Calculated properties

[r2SCAN molecular dynamics] initially clean NiAl(110) surface with Cl added to a coverage of 4.3 × 10¹⁴ cm⁻², recoil ejection of Cl from the surface, kick along the outward normal to the Cl atom, which has 1 Cl-Ni and 1 Cl-Al bonds to the surface and is outermost, 0.92 nm² cell at 0 K (remark: not checked against measurements): estimated outward kinetic energy of the ejected Cl atom after a recoil of 4.006 eV = 0.18 eV, estimated outward kinetic energy of the ejected Cl atom after a recoil of 5.13 eV = 1.39 eV